Simulation summary

Calculations on CpNiNO + CH3OH → Ni(CH3O)(NO) + CpH (gas phase) with ωB97M-V//ωB97X-D3(BJ) (remark: spin-contaminated) yield a Eckart tunneling factor at the highest transition state (100 °C) of 1, a Eckart tunneling factor at the highest transition state (200 °C) of 1, a Eckart tunneling factor at the highest transition state (300 °C) of 1 and a Eckart tunneling factor at the highest transition state (400 °C) of 1.
Calculations on the gas-phase reaction SiCl(CH3)(OH)2 + H2O → SiCl(OH)3 + CH4 with ωB97M-V//ωB97X-D3(BJ) yield a Eckart tunneling factor at the highest transition state (100 °C) of 2.8, a Eckart tunneling factor at the highest transition state (200 °C) of 1.8, a Eckart tunneling factor at the highest transition state (300 °C) of 1.5 and a Eckart tunneling factor at the highest transition state (400 °C) of 1.3.